DFT results

When a Ge dangling bond backed by two Si and one Ge near the interface of SiO2 on relaxed Si0.5Ge0.5(001) (0.5 Å into the Si0.5Ge0.5 from interface 2, total charge +1, reaction: Ge-H + H in a bond of the channel → bare Ge + H2) is calculated with hybrid DFT (HSE06) (remark: one path at one site in one model; the reactants have a lower arrangement; this method missed its lab check), the energy of the initial state relative to the neutral dangling bond alone, H2 in the gas and a hole at the valence edge of Si0.5Ge0.5 is -0.26 eV.